DFT results

Crystal; Space group; Method; E_form [eV/atom]
Rb2MnI6; Fm-3m, cubic; r²SCAN+U+rVV10; -0.99
CsFePuS3; P2_1/m, monoclinic; r²SCAN+rVV10; -1.49